Simulation summary

| Formula | Case | Theory | Remark | Result |
|---|---|---|---|---|
| clean Ru(0001) | reaction Hf(MeCp)2Me(OMe) → Hf(MeCp)2(OMe)* + Me* (Hf(MeCp)2Me(OMe) = methoxo(methyl)bis(methylcyclopentadienyl)hafnium) at a full inhibitor layer of bis(dimethylamino)dimethylsilane (bound by SiMe2(NMe2)2 → SiC6H17N2* + ½ H2; 1.9 per nm²), A = 1.57 nm² per cell | r2SCAN+rVV10 | an unconfirmed saddle; the inhibitors move aside, over an unknown barrier | d(Hf–C) of the reacting pair at the TS 3.31 Å; d(C–Ru) of the reacting pair at the TS 2.23 Å |
| clean W(110) | reaction Hf(MeCp)2Me(OMe) → Hf(MeCp)2(OMe)* + Me* (Hf(MeCp)2Me(OMe) = methoxo(methyl)bis(methylcyclopentadienyl)hafnium) at a full inhibitor layer of ethanol (bound by EtOH → C2H5O* + ½ H2; 6.7 per nm²), less one molecule per cell,, A = 1.48 nm² per cell | r2SCAN+rVV10 | an unconfirmed saddle; the reference layer relaxed to a lower form | d(Hf–C) of the reacting pair at the TS 3.34 Å; d(C–W) of the reacting pair at the TS 3.00 Å |